Simulation summary

Calculations on Nb4Ta4Ti (110) (space group I4/mmm) with r²SCAN+rVV10 yield an E_vac − E_F of 4.81 eV. With LDA, we obtain for the (10-10) surface of Ru2B3 (space group P63/mmc) an E_vac − E_F of 5.34 eV.